DFT results

Calculations on trigonal K2PtC2 [P-3m1] (biaxially strained by +2% in the (0001) plane) with DFT (PBEsol) (remark: doubtful: the differences between the cells may be largely numerical noise or rounding) yield a hole mass (harmonic mean over directions) of 0.453 m_e.